First-principles data

Task: estimate the r²SCAN+rVV10 result for RbLiPtBr6 (P312).
Answer: closest Pt–Br contact distance 2.48 Å, closest Li–Br contact distance 2.66 Å and closest Rb–Br contact distance 3.37 Å

Task: estimate the r²SCAN result for La2 Ni1 Rh2 (Cmce).
Answer: closest Ni–Rh contact distance 2.55 Å and closest La–Rh contact distance 2.94 Å